## single Co adatom on Ru(0001) with Cr in a quarter of its top layer
DFT (PBEsol) results
remark: the added element's arrangement is assumed
adatom–Ru bond length (shortest) at the lowest-barrier diffusion transition state: 2.29 Å
perpendicular height at the transition state for the most favourable hop, referenced to the clean surface's highest atom: 1.78 Å
net Bader charge at the saddle point of the lowest-energy hopping path: 0.09 e
Hirshfeld spin moment (absolute value) of the diffusing adatom at the top of the lowest hopping barrier: 1.93 μ_B